Calculated properties

r2SCAN predicts that an O_As center in gallium arsenide (charge +1) (remark: such values missed their lab check; one k-point can split like atoms by about 0.3 eV) has an initial-state As 3d core-level shift (CLS) in binding energy vs. pristine bulk, mean over 3 atoms 3.6 Å from the defect centre of 0.17 eV, an initial-state As 3d core-level shift (CLS) in binding energy vs. pristine bulk, mean over 6 atoms 3.9 Å from the defect centre of 0.26 eV and an initial-state As 3d core-level shift (CLS) in binding energy vs. pristine bulk, mean over 3 atoms 4.5 Å from the defect centre of 0.38 eV.

r2SCAN predicts that a Ga_As center in CuAu-type InGaAs₂ (In and Ga in alternate (001) planes (the real alloy is mostly random), charge 0) (remark: such values missed their lab check; one k-point can split like atoms by about 0.3 eV) has an initial-state As 3d core-level binding energy shift relative to the pristine crystal, averaged over 4 atoms at 3.9 Å from the defect center (lower value of 2 inequivalent site types at that distance) of -0.09 eV, an initial-state As 3d core-level binding energy shift relative to the pristine crystal, averaged over 2 atoms at 3.9 Å from the defect center (higher value of 2 inequivalent site types at that distance) of 0.27 eV, an initial-state As 3d core-level shift (CLS) in binding energy vs. pristine bulk, mean over 2 atoms 4.2 Å from the defect centre of -0.08 eV and an As 3d binding energy shift relative to defect-free bulk in the initial-state approximation (single atom 4.6 Å from the defect centre) of 0.00 eV.

r2SCAN predicts that a C_As center in cubic boron arsenide in F4̄3m (charge -1) (remark: such values missed their lab check) has an initial-state As 3d core-level shift (CLS) in binding energy vs. pristine bulk, mean over 12 atoms 3.3 Å from the defect centre of -0.47 eV.